Compound & Theory & Remark & Reaction enthalpy ΔH$_{r}$ at T = 298 K [kJ/mol] & Reaction free energy at 298 K and 1 bar [kJ/mol] & Reaction free energy at 500 K and 1 bar [kJ/mol] & Reaction free energy at 700 K and 1 bar [kJ/mol] \\
\hline
gas-phase reaction BMe2(NHEt) → BHMe2 + HN=CHMe & ωB97M-V//PBE0-D3(BJ) & not checked against measurements & 225.0 & 174 & 138 & 103 \\
gas-phase reaction Ti(OMe)4 + SiH4 → TiH(OMe)3 + SiH3(OMe) & ωB97M-V//PBE0-D3(BJ) & not checked against measurements & 55.8 & 49 & 42 & 34 \\